First-principles data

r2SCAN-D4//ωB97X-D3(BJ) run on gaseous Si(CF3)2, name: bis(trifluoromethyl)silicon (remark: not checked against measurements) finished: first vertical ionization energy = 10.05 eV, adiabatic ionization potential with rearrangement of the cation = 7.43 eV, EA_vert = 2.21 eV, vertical electron detachment energy of the anion = 2.74 eV
r2SCAN-D4//ωB97X-D3(BJ) run on gaseous PtO(OH), name: hydroxooxoplatinum (remark: not checked against measurements) finished: first vertical ionization energy = 10.32 eV, EA_vert = 2.19 eV, EA_adiab = 2.68 eV, vertical electron detachment energy of the anion = 2.83 eV
r2SCAN-D4//ωB97X-D3(BJ) run on gaseous Sn(CH2Ph)Cl3, name: (benzyl)trichlorotin (remark: not checked against measurements) finished: first vertical ionization energy = 8.72 eV, AIE = 8.40 eV, EA_vert = 0.68 eV, EA_adiab = 2.06 eV, vertical electron detachment energy of the anion = 3.31 eV
ωB97M-V//ωB97X-D3(BJ) run on gaseous PtH2, name: platinum dihydride (remark: not checked against measurements) finished: first vertical ionization energy = 9.07 eV, AIE = 9.06 eV, EA_vert = 0.42 eV, EA_adiab = 0.89 eV, vertical electron detachment energy of the anion = 1.95 eV